Computed values

nitrogen vacancy near the interface of (0001)-oriented Al$_{0.25}$Ga$_{0.75}$N with Al$_{2}$O$_{3}$, Ga-face (0001) Al$_{0.25}$Ga$_{0.75}$N against Al$_{2}$O$_{3}$, interface 1, 1.5 Å into the Al$_{0.25}$Ga$_{0.75}$N, local environment 1 Al + 3 Ga
functional: HISS
remark: one site in one model; one charge is only metastable; the defect moves or rebonds away from this site; the same calculation in HSE06 missed its lab check
thermodynamic charge transition level ε(+1/0) referenced to the Al$_{0.25}$Ga$_{0.75}$N valence band maximum: 4.78 eV